Relaxed structures from a DFT study of these cases:
- the Al-H pair (Al on Rh's site and interstitial H) in Rh (Fm-3m); 108-site supercell
- Al on Rh's site in Rh (Fm-3m); 108-site supercell
- interstitial H in Rh (Fm-3m); 108-site supercell

They can include metastable forms, forms that only their symmetry keeps from distorting, and reference structures, such as a clean host or a free molecule. Many lattices were held, and may come from another functional. Learned potentials proposed many of the starting structures, and made any amorphous part.

A supercell with H in place of Rh (1 H and 107 Rh atoms), relaxed in r2SCAN:
108
Lattice="0 -11.4155 0 -11.4155 0 0 0 0 -11.4155" pbc="T T T"
Rh 0 -11.383 -11.383
Rh -9.546 -9.513 -11.383
Rh -1.87 -9.513 -11.383
Rh 0 -7.643 -11.383
Rh -9.546 -11.383 -9.513
Rh -1.87 -11.383 -9.513
Rh -7.62 -9.513 -9.513
Rh -3.796 -9.513 -9.513
H 0 -9.513 -9.513
Rh -9.546 -7.643 -9.513
Rh -5.708 -7.61 -9.513
Rh -1.87 -7.643 -9.513
Rh -7.621 -5.718 -9.513
Rh -3.795 -5.718 -9.513
Rh 0 -5.717 -9.513
Rh -9.513 -3.805 -9.513
Rh -5.708 -3.805 -9.513
Rh -1.903 -3.805 -9.513
Rh -7.621 -1.892 -9.513
Rh -3.795 -1.892 -9.513
Rh 0 -1.893 -9.513
Rh -5.708 0 -9.513
Rh 0 -11.383 -7.643
Rh -9.546 -9.513 -7.643
Rh -5.708 -9.513 -7.61
Rh -1.87 -9.513 -7.643
Rh -7.613 -7.611 -7.611
Rh -3.802 -7.611 -7.611
Rh 0 -7.643 -7.643
Rh -9.514 -5.711 -7.611
Rh -5.708 -5.706 -7.61
Rh -1.902 -5.711 -7.611
Rh -7.608 -3.805 -7.61
Rh -3.807 -3.805 -7.61
Rh 0 -3.805 -7.61
Rh -9.514 -1.899 -7.611
Rh -5.708 -1.905 -7.61
Rh -1.902 -1.899 -7.611
Rh -7.613 0.001 -7.611
Rh -3.802 0.001 -7.611
Rh -7.621 -9.513 -5.718
Rh -3.795 -9.513 -5.718
Rh 0 -9.513 -5.717
Rh -9.514 -7.611 -5.711
Rh -5.708 -7.61 -5.706
Rh -1.902 -7.611 -5.711
Rh -7.613 -5.71 -5.71
Rh -3.803 -5.71 -5.71
Rh 0 -5.718 -5.718
Rh -9.513 -3.805 -5.706
Rh -5.708 -3.805 -5.707
Rh -1.902 -3.805 -5.706
Rh -7.613 -1.9 -5.71
Rh -3.803 -1.9 -5.71
Rh 0 -1.892 -5.718
Rh -9.514 0.001 -5.711
Rh -5.708 0 -5.706
Rh -1.902 0.001 -5.711
Rh -9.513 -9.513 -3.805
Rh -5.708 -9.513 -3.805
Rh -1.903 -9.513 -3.805
Rh -7.608 -7.61 -3.805
Rh -3.807 -7.61 -3.805
Rh 0 -7.61 -3.805
Rh -9.513 -5.706 -3.805
Rh -5.708 -5.707 -3.805
Rh -1.902 -5.706 -3.805
Rh -7.61 -3.805 -3.805
Rh -3.806 -3.805 -3.805
Rh 0 -3.805 -3.805
Rh -9.513 -1.905 -3.805
Rh -5.708 -1.903 -3.805
Rh -1.902 -1.905 -3.805
Rh -7.608 0 -3.805
Rh -3.807 0 -3.805
Rh 0 0 -3.805
Rh -7.621 -9.513 -1.892
Rh -3.795 -9.513 -1.892
Rh 0 -9.513 -1.893
Rh -9.514 -7.611 -1.899
Rh -5.708 -7.61 -1.905
Rh -1.902 -7.611 -1.899
Rh -7.613 -5.71 -1.9
Rh -3.803 -5.71 -1.9
Rh 0 -5.718 -1.892
Rh -9.513 -3.805 -1.905
Rh -5.708 -3.805 -1.903
Rh -1.902 -3.805 -1.905
Rh -7.613 -1.9 -1.9
Rh -3.803 -1.9 -1.9
Rh 0 -1.892 -1.892
Rh -9.514 0.001 -1.899
Rh -5.708 0 -1.905
Rh -1.902 0.001 -1.899
Rh -5.708 -9.513 0
Rh -7.613 -7.611 0.001
Rh -3.802 -7.611 0.001
Rh -9.514 -5.711 0.001
Rh -5.708 -5.706 0
Rh -1.902 -5.711 0.001
Rh -7.608 -3.805 0
Rh -3.807 -3.805 0
Rh 0 -3.805 0
Rh -9.514 -1.899 0.001
Rh -5.708 -1.905 0
Rh -1.902 -1.899 0.001
Rh -7.613 0.001 0.001
Rh -3.802 0.001 0.001

A supercell with Al in place of Rh and interstitial H (1 Al, 1 H and 107 Rh atoms), relaxed in r2SCAN:
109
Lattice="0 -11.4155 0 -11.4155 0 0 0 0 -11.4155" pbc="T T T"
Rh 0 -11.414 -11.414
Rh -9.516 -9.52 -11.413
Rh -1.9 -9.52 -11.413
Rh -9.514 -11.414 -9.513
Rh -5.708 -11.413 -9.513
Rh -1.901 -11.414 -9.513
Al 0 -9.588 -9.513
Rh -7.614 -9.517 -9.513
Rh -3.801 -9.517 -9.513
Rh -9.488 -7.626 -9.513
Rh -5.708 -7.612 -9.513
Rh -1.927 -7.626 -9.513
H 0 -7.466 -9.513
Rh -7.599 -5.695 -9.513
Rh -3.817 -5.695 -9.513
Rh 0 -5.648 -9.513
Rh -9.507 -3.799 -9.513
Rh -5.708 -3.805 -9.513
Rh -1.908 -3.799 -9.513
Rh -7.598 -1.913 -9.513
Rh -3.818 -1.913 -9.513
Rh 0 -1.896 -9.513
Rh 0 -11.414 -7.612
Rh -9.516 -9.52 -7.613
Rh -5.708 -9.514 -7.61
Rh -1.9 -9.52 -7.613
Rh -7.611 -7.61 -7.608
Rh -3.804 -7.61 -7.608
Rh 0 -7.626 -7.586
Rh -9.504 -5.701 -7.601
Rh -5.708 -5.708 -7.607
Rh -1.911 -5.701 -7.601
Rh -7.608 -3.804 -7.607
Rh -3.807 -3.804 -7.607
Rh 0 -3.799 -7.604
Rh -9.511 -1.899 -7.608
Rh -5.708 -1.903 -7.607
Rh -1.904 -1.899 -7.608
Rh -7.611 -0.002 -7.609
Rh -3.804 -0.002 -7.609
Rh -7.599 -9.515 -5.696
Rh -3.817 -9.515 -5.696
Rh 0 -9.517 -5.712
Rh -9.51 -7.61 -5.709
Rh -5.708 -7.608 -5.708
Rh -1.905 -7.61 -5.709
Rh -7.61 -5.71 -5.707
Rh -3.805 -5.71 -5.707
Rh 0 -5.695 -5.696
Rh -9.509 -3.804 -5.706
Rh -5.708 -3.806 -5.706
Rh -1.906 -3.804 -5.706
Rh -7.611 -1.902 -5.709
Rh -3.804 -1.902 -5.709
Rh 0 -1.913 -5.695
Rh -9.512 -0.002 -5.709
Rh -5.708 -0.005 -5.707
Rh -1.904 -0.002 -5.709
Rh 0 -11.413 -3.805
Rh -9.513 -9.514 -3.805
Rh -5.708 -9.513 -3.805
Rh -1.903 -9.514 -3.805
Rh -7.61 -7.608 -3.805
Rh -3.805 -7.608 -3.805
Rh 0 -7.612 -3.805
Rh -9.51 -5.708 -3.805
Rh -5.708 -5.708 -3.805
Rh -1.906 -5.708 -3.805
Rh -7.609 -3.806 -3.805
Rh -3.807 -3.806 -3.805
Rh 0 -3.805 -3.805
Rh -9.51 -1.903 -3.805
Rh -5.708 -1.905 -3.805
Rh -1.906 -1.903 -3.805
Rh -7.61 -0.005 -3.805
Rh -3.806 -0.005 -3.805
Rh -7.599 -9.515 -1.914
Rh -3.817 -9.515 -1.914
Rh 0 -9.517 -1.899
Rh -9.51 -7.61 -1.901
Rh -5.708 -7.608 -1.903
Rh -1.905 -7.61 -1.901
Rh -7.61 -5.71 -1.903
Rh -3.805 -5.71 -1.903
Rh 0 -5.695 -1.914
Rh -9.509 -3.804 -1.905
Rh -5.708 -3.806 -1.904
Rh -1.906 -3.804 -1.905
Rh -7.611 -1.902 -1.902
Rh -3.804 -1.902 -1.902
Rh 0 -1.913 -1.915
Rh -9.512 -0.002 -1.902
Rh -5.708 -0.005 -1.903
Rh -1.904 -0.002 -1.902
Rh -5.708 -9.514 0
Rh -7.611 -7.61 -0.003
Rh -3.804 -7.61 -0.003
Rh 0 -7.626 -0.025
Rh -9.504 -5.701 -0.009
Rh -5.708 -5.708 -0.003
Rh -1.911 -5.701 -0.009
Rh -7.608 -3.804 -0.004
Rh -3.807 -3.804 -0.004
Rh 0 -3.799 -0.006
Rh -9.511 -1.899 -0.002
Rh -5.708 -1.903 -0.003
Rh -1.904 -1.899 -0.002
Rh -7.611 -0.002 -0.001
Rh -3.804 -0.002 -0.001

A supercell with Al in place of Rh and interstitial H (1 Al, 1 H and 107 Rh atoms), relaxed in r2SCAN:
109
Lattice="0 -11.4155 0 -11.4155 0 0 0 0 -11.4155" pbc="T T T"
Rh -11.411 -11.409 -11.413
Rh -9.52 -9.513 -11.408
Rh -1.896 -9.508 -11.413
Rh 0 -7.618 -11.408
Rh -9.515 -11.409 -9.518
Rh -5.71 -11.414 -9.517
Rh -1.892 -11.405 -9.549
Al -11.412 -9.51 -9.516
Rh -7.616 -9.511 -9.514
Rh -3.807 -9.503 -9.523
Rh -9.52 -7.618 -9.513
Rh -5.71 -7.609 -9.513
Rh -1.896 -7.613 -9.518
Rh -11.414 -5.714 -9.514
Rh -7.601 -5.699 -9.513
Rh -3.816 -5.698 -9.514
Rh -9.512 -3.807 -9.513
Rh -5.711 -3.809 -9.513
Rh -1.901 -3.808 -9.517
Rh -11.406 -1.905 -9.523
Rh -7.6 -1.913 -9.514
Rh -3.824 -1.921 -9.522
Rh -11.379 -11.405 -7.621
Rh -9.515 -9.508 -7.617
Rh -5.71 -9.509 -7.612
Rh -1.892 -9.477 -7.621
Rh -11.411 -7.613 -7.617
Rh -7.613 -7.61 -7.61
Rh -3.806 -7.609 -7.61
Rh -9.512 -5.71 -7.61
Rh -5.708 -5.708 -7.607
Rh -1.903 -5.71 -7.61
Rh -11.412 -3.808 -7.612
Rh -7.611 -3.806 -7.607
Rh -3.809 -3.807 -7.608
Rh -9.511 -1.903 -7.61
Rh -5.71 -1.906 -7.608
Rh -1.902 -1.939 -7.611
Rh -7.613 0 -7.61
Rh -3.842 0.001 -7.611
H -1.904 -0.002 -7.608
Rh -11.406 -9.503 -5.706
Rh -7.6 -9.512 -5.697
Rh -3.824 -9.504 -5.689
Rh -9.511 -7.608 -5.709
Rh -5.709 -7.606 -5.707
Rh -1.903 -7.609 -5.707
Rh -11.414 -5.698 -5.697
Rh -7.612 -5.709 -5.709
Rh -3.804 -5.709 -5.709
Rh -9.508 -3.807 -5.707
Rh -5.71 -3.807 -5.706
Rh -1.905 -3.807 -5.704
Rh -11.407 -1.921 -5.689
Rh -7.612 -1.902 -5.709
Rh -3.813 -1.91 -5.7
Rh -9.511 0 -5.707
Rh -5.71 -0.003 -5.704
Rh -1.902 0.001 -5.671
Rh -11.412 -11.414 -3.803
Rh -9.512 -9.513 -3.803
Rh -5.711 -9.513 -3.802
Rh -1.901 -9.509 -3.803
Rh -7.61 -7.607 -3.804
Rh -3.806 -7.606 -3.804
Rh 0 -7.609 -3.803
Rh -9.509 -5.708 -3.804
Rh -5.708 -5.706 -3.805
Rh -1.906 -5.708 -3.805
Rh -7.609 -3.806 -3.805
Rh -3.807 -3.807 -3.803
Rh 0 -3.809 -3.802
Rh -9.508 -1.904 -3.804
Rh -5.71 -1.904 -3.803
Rh -1.905 -1.906 -3.803
Rh -7.611 -0.003 -3.805
Rh -3.809 -0.003 -3.803
Rh -11.414 -9.511 -1.897
Rh -7.601 -9.513 -1.912
Rh -3.816 -9.512 -1.912
Rh -9.513 -7.61 -1.9
Rh -5.708 -7.607 -1.903
Rh -1.903 -7.61 -1.9
Rh -7.613 -5.71 -1.9
Rh -3.804 -5.709 -1.901
Rh 0 -5.699 -1.912
Rh -9.509 -3.806 -1.903
Rh -5.708 -3.806 -1.904
Rh -1.906 -3.806 -1.902
Rh -11.414 -1.913 -1.912
Rh -7.612 -1.901 -1.901
Rh -3.804 -1.902 -1.901
Rh -9.512 0 -1.9
Rh -5.708 -0.003 -1.902
Rh -1.903 0 -1.9
Rh -5.71 -9.513 -0.001
Rh -7.613 -7.61 0
Rh -3.804 -7.608 -0.002
Rh -9.513 -5.711 0
Rh -5.708 -5.708 -0.004
Rh -1.903 -5.71 -0.001
Rh -7.61 -3.806 -0.004
Rh -3.806 -3.807 -0.005
Rh 0 -3.807 -0.001
Rh -9.511 -1.901 -0.002
Rh -5.709 -1.904 -0.005
Rh -1.903 -1.903 -0.002
Rh -7.613 0 -0.001
Rh -3.806 0 -0.002

A supercell with Al in place of Rh and interstitial H (1 Al, 1 H and 107 Rh atoms), relaxed in r2SCAN:
109
Lattice="0 -11.4155 0 -11.4155 0 0 0 0 -11.4155" pbc="T T T"
Rh 0 -11.409 -11.404
Rh -9.511 -9.522 -11.399
Rh -5.708 -9.514 -11.414
Rh -1.905 -9.522 -11.399
Rh -7.61 -7.61 -11.412
Rh -3.805 -7.61 -11.412
Rh 0 -7.623 -11.364
Rh -9.505 -5.703 -11.407
Rh -1.91 -5.703 -11.407
Rh 0 -3.803 -11.411
Rh -9.519 -11.411 -9.512
Rh -1.897 -11.411 -9.512
Rh -7.614 -9.514 -9.511
Rh -3.801 -9.514 -9.511
Al 0 -9.515 -9.509
Rh -9.516 -7.618 -9.509
Rh -5.708 -7.611 -9.512
Rh -1.9 -7.618 -9.509
Rh -7.6 -5.698 -9.511
Rh -3.816 -5.698 -9.511
Rh 0 -5.71 -9.51
Rh -9.514 -3.803 -9.511
Rh -5.708 -3.805 -9.512
Rh -1.902 -3.803 -9.511
Rh -7.6 -1.912 -9.512
Rh -3.816 -1.912 -9.512
Rh 0 -1.896 -9.513
Rh -5.708 0.001 -9.513
Rh 0 -11.408 -7.62
Rh -9.519 -9.514 -7.619
Rh -5.708 -9.512 -7.612
Rh -1.896 -9.514 -7.619
Rh -7.611 -7.61 -7.61
Rh -3.804 -7.61 -7.61
Rh 0 -7.618 -7.618
Rh -9.512 -5.709 -7.61
Rh -5.708 -5.708 -7.607
Rh -1.904 -5.709 -7.61
Rh -7.61 -3.805 -7.608
Rh -3.806 -3.805 -7.608
Rh 0 -3.804 -7.612
Rh -9.513 -1.9 -7.611
Rh -5.708 -1.903 -7.608
Rh -1.902 -1.9 -7.611
Rh -7.612 0 -7.611
Rh -3.804 0 -7.611
Rh -7.599 -9.513 -5.7
Rh -3.817 -9.513 -5.7
Rh 0 -9.516 -5.717
Rh -9.509 -7.611 -5.713
Rh -5.708 -7.607 -5.708
Rh -1.906 -7.611 -5.713
Rh -7.61 -5.709 -5.711
Rh -3.805 -5.709 -5.711
Rh 0 -5.694 -5.701
Rh -9.509 -3.803 -5.71
Rh -5.708 -3.804 -5.707
Rh -1.906 -3.803 -5.71
Rh -7.612 -1.9 -5.711
Rh -3.804 -1.9 -5.711
Rh 0 -1.911 -5.699
Rh -9.512 -0.001 -5.713
Rh -5.708 -0.003 -5.709
Rh -1.903 -0.001 -5.713
Rh -9.506 -9.521 -3.814
Rh -5.708 -9.514 -3.806
Rh -1.91 -9.521 -3.814
Rh -7.608 -7.608 -3.808
Rh -3.808 -7.608 -3.808
Rh 0 -7.611 -3.844
Rh -9.502 -5.7 -3.813
Rh -5.708 -5.705 -3.806
Rh -1.913 -5.7 -3.813
Rh -7.608 -3.803 -3.806
Rh -3.808 -3.803 -3.806
Rh 0 -3.801 -3.81
Rh -9.509 -1.902 -3.806
Rh -5.708 -1.903 -3.805
Rh -1.906 -1.902 -3.806
Rh -7.609 -0.004 -3.806
Rh -3.807 -0.004 -3.806
Rh 0 -0.001 -3.809
Rh 0 -9.553 -1.897
Rh -7.598 -9.517 -1.912
Rh -3.818 -9.517 -1.912
Rh -9.476 -7.611 -1.899
Rh -5.708 -7.607 -1.902
Rh -1.94 -7.611 -1.899
H 0 -7.615 -1.897
Rh -7.61 -5.706 -1.9
Rh -3.806 -5.706 -1.9
Rh 0 -5.66 -1.911
Rh -9.507 -3.803 -1.902
Rh -5.708 -3.805 -1.903
Rh -1.909 -3.803 -1.902
Rh -7.611 -1.901 -1.901
Rh -3.804 -1.901 -1.901
Rh 0 -1.911 -1.912
Rh -9.509 -0.002 -1.9
Rh -5.708 -0.003 -1.903
Rh -1.907 -0.002 -1.9
Rh -5.708 -5.707 -0.001
Rh -7.608 -3.803 -0.002
Rh -3.807 -3.803 -0.002
Rh -9.512 -1.9 0.001
Rh -5.708 -1.903 -0.003
Rh -1.904 -1.9 0.001
Rh -7.611 -0.003 0.001
Rh -3.805 -0.003 0.001

A supercell with Al in place of Rh and interstitial H (1 Al, 1 H and 107 Rh atoms), relaxed in r2SCAN:
109
Lattice="0 -11.4155 0 -11.4155 0 0 0 0 -11.4155" pbc="T T T"
Rh 0.001 -11.409 -11.408
Rh -9.503 -9.527 -11.411
Rh -1.9 -9.52 -11.413
H -0.958 -6.656 -10.471
Rh -9.52 -11.408 -9.512
Rh -1.895 -11.409 -9.512
Rh -7.614 -9.515 -9.512
Rh -3.811 -9.526 -9.512
Al 0 -9.515 -9.513
Rh -1.946 -7.678 -9.46
Rh -9.511 -7.623 -9.508
Rh -5.708 -7.612 -9.513
Rh -11.359 -5.658 -9.457
Rh -7.6 -5.698 -9.513
Rh -3.821 -5.692 -9.508
Rh -9.502 -3.793 -9.513
Rh -5.711 -3.803 -9.512
Rh -1.906 -3.797 -9.507
Rh -7.599 -1.911 -9.512
Rh -3.816 -1.91 -9.512
Rh 0 -1.895 -9.513
Rh -5.709 0 -9.513
Rh 0.001 -11.408 -7.617
Rh -9.52 -9.515 -7.617
Rh -5.71 -9.515 -7.609
Rh -1.898 -9.527 -7.601
Rh -11.411 -7.623 -7.608
Rh -7.611 -7.611 -7.609
Rh -3.814 -7.61 -7.6
Rh -9.502 -5.712 -7.599
Rh -5.709 -5.707 -7.607
Rh -1.907 -5.706 -7.605
Rh -7.608 -3.804 -7.606
Rh -3.807 -3.803 -7.606
Rh 0 -3.793 -7.599
Rh -9.511 -1.897 -7.608
Rh -5.708 -1.903 -7.606
Rh -1.903 -1.898 -7.609
Rh -7.613 0 -7.61
Rh -3.806 -0.004 -7.608
Rh -7.601 -9.514 -5.699
Rh -3.817 -9.515 -5.695
Rh 0.001 -9.515 -5.712
Rh -9.511 -7.611 -5.708
Rh -5.71 -7.608 -5.706
Rh -1.903 -7.61 -5.709
Rh -7.611 -5.71 -5.708
Rh -3.805 -5.709 -5.708
Rh 0 -5.698 -5.698
Rh -9.508 -3.804 -5.705
Rh -5.709 -3.805 -5.707
Rh -1.906 -3.804 -5.706
Rh -7.611 -1.9 -5.709
Rh -3.805 -1.901 -5.709
Rh 0.001 -1.911 -5.697
Rh -9.512 0 -5.71
Rh -5.709 -0.003 -5.707
Rh -1.902 -0.002 -5.707
Rh -9.512 -9.515 -3.808
Rh -5.708 -9.513 -3.806
Rh -1.902 -9.514 -3.806
Rh -7.609 -7.608 -3.807
Rh -3.807 -7.608 -3.807
Rh 0 -7.612 -3.806
Rh -9.509 -5.707 -3.806
Rh -5.71 -5.706 -3.807
Rh -1.905 -5.708 -3.805
Rh -7.61 -3.805 -3.806
Rh -3.809 -3.803 -3.808
Rh 0.001 -3.803 -3.808
Rh -9.509 -1.903 -3.806
Rh -5.709 -1.903 -3.806
Rh -1.905 -1.901 -3.807
Rh -7.609 -0.003 -3.806
Rh -3.806 -0.003 -3.805
Rh 0 0 -3.807
Rh -7.598 -9.515 -1.914
Rh -3.816 -9.514 -1.913
Rh 0 -9.526 -1.908
Rh -9.502 -7.61 -1.911
Rh -5.71 -7.608 -1.904
Rh -1.906 -7.614 -1.906
Rh -11.411 -5.692 -1.919
Rh -7.611 -5.709 -1.902
Rh -3.817 -5.709 -1.915
Rh -9.508 -3.803 -1.904
Rh -5.711 -3.803 -1.906
Rh -1.906 -3.792 -1.915
Rh -7.611 -1.901 -1.902
Rh -3.805 -1.898 -1.903
Rh 0.001 -1.91 -1.914
Rh -9.51 -0.004 -1.903
Rh -5.708 -0.003 -1.903
Rh -1.903 -0.002 -1.902
Rh -1.96 -5.65 -0.057
Rh -5.709 -9.514 0
Rh -11.362 -7.678 -0.044
Rh -7.612 -7.61 -0.001
Rh -3.808 -7.614 -0.004
Rh -9.507 -5.706 -0.005
Rh -5.708 -5.708 -0.002
Rh -11.41 -3.797 -0.003
Rh -7.609 -3.804 -0.004
Rh -3.818 -3.792 -0.003
Rh -9.511 -1.898 0
Rh -5.709 -1.901 -0.003
Rh -1.902 -1.898 0
Rh -7.61 -0.002 0
Rh -3.804 -0.002 0
